{"formula": "(010)-oriented honeycomb layered Na₃SbCo₂O₆ surface", "case": "9.1 Å film", "xc": "PBEsol", "CBM depth below vacuum [eV]": 3.08}
{"formula": "CdSeO4", "sg": "Pmn21", "case": "(100) surface, 13.1 Å film", "xc": "LDA", "CBM depth below vacuum [eV]": 6.14}
{"formula": "(100)-oriented GeSi₃ surface", "sg": "Pmmn", "case": "7.8 Å film, hydrogen-capped", "xc": "r2SCAN", "CBM depth below vacuum [eV]": 3.36}
{"formula": "TiSiC2", "sg": "P-4m2", "case": "(100) surface, 11.1 Å film", "xc": "HSE06", "CBM depth below vacuum [eV]": 3.69}